Calculated properties

| formula | space group | system | functional | remark | isotropic ²⁹Si hyperfine coupling a [MHz] | axial ²⁹Si hyperfine coupling b (A∥ = a + 2b) [MHz] |
|---|---|---|---|---|---|---|
| 4H-carborundum | - | substitutional Zn on the Si site, 4H polytype, charge -1, spin 1/2, on the hexagonal site of Si, about Cs symmetry, nucleus: Si with 4 C at 1.86 to 1.90 Å, 1.86 Å from the atom with the most spin, mean of 2 alike | PBEsol on HSE06 geometries | a mean over unlike nuclei or directions; the isotropic part lacks core polarization | 15.9 | -0.71 |
| diamond cubic elemental silicon | - | substitutional N dopant neighboring a substitutional C dopant, charge 0, spin 1/2, about C3v symmetry, nucleus: Si with 4 Si at 2.35 to 2.36 Å, 4.03 Å from the atom with the most spin, mean of 3 alike | PBEsol on HSE06 geometries | sensitive to the k-mesh; the isotropic part lacks core polarization | 1.98 | -0.87 |
| quartz (silicon(IV) oxide) | No. 154 | H interstitial defect neighboring substitutional F on the O site, charge +1, spin 1/2, about C1 symmetry, nucleus: Si with 3 O at 1.57 to 1.59 Å and 1 F at 1.79 Å, 1.98 Å from the atom with the most spin | PBEsol on HSE06 geometries | this charge is never the stable one; the isotropic part lacks core polarization | 10.9 | -3.27 |
| β-trisilicon tetranitride | - | vacancy on the N sublattice neighboring substitutional Mg on the Si site, charge 0, spin 1/2, on the N site with 3 Si at a mean 1.73 Å, about Cs symmetry, nucleus: Si with 3 N at 1.69 Å, with the most spin | PBEsol on HSE06 geometries | this charge is never the stable one; the isotropic part lacks core polarization | -155 | -18.9 |